First-principles data

Formula	Symmetry	Method	Formation energy [eV per atom]
Zr2ScRhCu2Al3	#38	MACE-MPA-0 (machine-learned potential)	-0.61